First-principles data

Substitutional Al on the Mo site at the 1/2⟨111⟩ 71° mixed dislocation in molybdenum (Im-3m) (b = 1/2⟨111⟩, ξ ∥ ⟨111⟩, (110) glide plane, defect repeated periodically every 8.1 Å along the line) was studied in RPBE on PBEsol geometries (remark: the same calculation in r2SCAN missed its lab check in other metals), where its E_b to the dislocation, positive if attractive equals 0.42 eV.

The reaction SiH3(g) + Cl* → SiH3Cl(g) (abstraction by a radical) at a surface Si atom on Si(001)-(2×1)-Cl surface (surface supercell of 2.36 nm²) was studied in HSE06-D3(BJ)//r²SCAN+rVV10 (remark: not checked against measurements), where its adsorption energy before reaction, E(adsorbed) − E(separated) equals -0.18 eV, its reaction energy from separated reactants to separated products equals -0.50 eV, its reaction energy from separated reactants to adsorbed products, before desorption equals -0.84 eV and its desorption energy E_des (gaseous product) equals 0.33 eV.

Within binary-encounter-Bethe (BEB) theory on Hartree-Fock orbitals with an ωB97M-V threshold, gaseous CN (name: cyano radical) (remark: not checked against measurements) is found to have a Maxwellian-averaged ionization rate coefficient at an electron temperature of 2 eV of 1.5e-17 m³/s, a Maxwellian-averaged ionization rate coefficient at an electron temperature of 3 eV of 2.3e-16 m³/s, a Maxwellian-averaged ionization rate coefficient at an electron temperature of 5 eV of 2.3e-15 m³/s and a Maxwellian-averaged ionization rate coefficient at an electron temperature of 10 eV of 1.6e-14 m³/s.

Within r2SCAN, Ge_Al at the (110) APB in nickel monoaluminide (Pm-3m) (1/2[1-11] shift, after a sideways translation away from the ideal geometry) (remark: not checked against measurements) is found to have an E_seg at the site nearest the fault plane, negative for binding of -0.306 eV.

the gas-phase reaction S(OEt)2 → SH(OEt) + MeCHO was studied in PBE0-D3(BJ), where its imaginary frequency of the transition state (absolute value) equals 540 cm^-1, its breaking C-H bond length in the transition state equals 1.300 Å, its breaking S-O bond length in the transition state equals 2.091 Å and its d(S-H) of the forming bond in the transition state equals 1.675 Å.

Ga2O3 (C2/m) (β-gallia-type structure, axes b < c < a, β = 104°, in biaxial tension in (100), equal strains in the plane, free along its normal) was studied in r2SCAN, where its relative volume change at 0.8% biaxial strain equals 0.6 %, its relative volume change at 2% biaxial strain equals 1.6 %, its relative volume change at 4% biaxial strain equals 3.1 % and its relative volume change at 6% biaxial strain equals 4.6 %.

An In atom (bonded to 6 O at 2.05 to 2.31 Å) in amorphous phase of In-Ga-Zn-O with 2:2:1 cation stoichiometry (defect-free quenched configuration #2) was studied in HSE06 on r²SCAN geometries (remark: such values missed their lab check, which had only other elements; a learned potential made the glass), where its nuclear quadrupole interaction constant C_Q(¹¹⁵In) equals 192 MHz.

the vapor-phase elimination of atomic H from NH2Br to give NHBr was studied in PBE0-D3(BJ)//ωB97X-D3(BJ) (remark: not checked against measurements), where its ΔE_diss(0 K) equals 3.80 eV.

An O atom (of a hydroxyl; neighbours In at 2.13 Å (which has 4 O), In at 2.39 Å (6 O), In at 2.57 Å (6 O); H at 0.968 Å; 0.97 Å from the defect) at interstitial H (charge +1; as a hydroxyl; nearest metals In at 2.6 Å, In at 2.8 Å, In at 2.8 Å, In at 3.0 Å and Ga at 3.1 Å) in amorphous In-Ga-Zn oxide (In:Ga:Zn = 2:1:1) was studied in LAK ΔSCF on r²SCAN geometries (remark: a learned potential made the glass; without the cell's charged background, about 0.2 eV higher per unit of positive charge), where its ΔBE(O 1s) relative to the O mean in the defect-free film equals 2.08 eV.

Within r²SCAN-D4//ωB97X-D3(BJ), the gas-phase ion-pair formation e⁻ + PdCpF → PdCp⁺ + F⁻ + e⁻ (remark: not checked against measurements; a ground state's spin is unsure) is found to have a thermochemical threshold at 0 K of 7.57 eV.

Within PBEsol, wurtzite MgO with 6 Be for Mg in 16 formula units (stress-free, lowest-energy arrangement identified) (remark: not checked against measurements; the rock-salt cell is probably only metastable; the rock-salt cell is far from its ideal form; the wurtzite cell's phonons weren't tested) is found to have an energy relative to the rock-salt phase of -74.3 meV per formula unit.

Within PBEsol ΔSCF on r²SCAN geometries, Li on In's site in bixbyite In2O3 (Ia-3) (charge 0, on the In site with 6 O at 2.13 to 2.23 Å, atom: In with 5 O at 2.09 to 2.21 Å, 3.4 Å from the defect) (remark: such values missed their lab check, which had only other elements) is found to have an In 3d binding energy shift with respect to the corresponding site in the pristine bulk of 0.14 eV and an In 3d BE shift referenced to the mean over In sites in the pristine host of 0.15 eV.

The ligand transfer F* + TiCl4 → Cl* + TiFCl3, which hands Cl to a top Al atom (originally bonded to 3 O and 3 F) on fluorinated α-Al2O3(0001), with 15.3 F per nm² (1.37 nm² cell) was studied in rev-vdW-DF2//r²SCAN+rVV10 (remark: r2SCAN+rVV10 missed its lab check on barriers; a surface atom is also pulled from its site), where its E_a from the adsorbed state equals 2.46 eV, its ΔE_TS (relative to the separated reactants) equals 2.17 eV and its reverse reaction barrier with the products still adsorbed equals 0.78 eV.

Within ωB97M-V//ωB97X-D3(BJ), gaseous Sn(GeH3)Cl3 (name: trichloro(germyl)tin) (remark: not checked against measurements) is found to have a vertical IE of 10.56 eV, an adiabatic IP of 9.80 eV, an E(neutral) − E(anion) with both at the neutral equilibrium geometry of 0.55 eV, an adiabatic electron affinity E_ea of 1.87 eV and a negative-ion vertical detachment energy of 3.43 eV.

Within HSE06-D3(BJ)//r²SCAN+rVV10, the reaction CH3(g) + H* → CH4(g) (abstraction by a radical) at a surface Si atom at a step's edge on H-covered (000-1) surface of the 4H polytype of SiC, with bilayer steps (surface supercell of 2.62 nm²) (remark: r2SCAN+rVV10 missed its lab check on barriers) is found to have an E_a from the adsorbed state of 0.17 eV, an energy of the transition state above the separated reactants of 0.01 eV, a reverse activation barrier measured from the adsorbed final state of 1.02 eV and an overall energy barrier including desorption (largest rise from any state to a later one) of 0.19 eV.

Within r²SCAN+rVV10, one Ta atom on free-standing pristine hexagonal bilayer SiO2 (remark: this method missed its lab check; a lower path may be missing) is found to have a saddle-point energy for passing through, measured from the free-atom limit of 0.42 eV and a formation energy of the pass-through transition state, referenced to bulk Ta of 8.72 eV.